Simulation summary

amorphous In-Ga-O with In:Ga = 2:1, O atom (bonded to 1 In and 2 Ga; 3.22 Å from the defect) at an O vacancy holding one H (charge +1; as H on metal; the missing O was bonded to 2 In and 1 Ga; nearest metals Ga at 1.9 Å, In at 2.1 Å, In at 2.4 Å, Ga at 3.0 Å and In at 3.1 Å) / HSE06 on r2SCAN geometries (remark: such values missed their lab check; a learned potential made the glass) / C_Q(¹⁷O) 4.90 MHz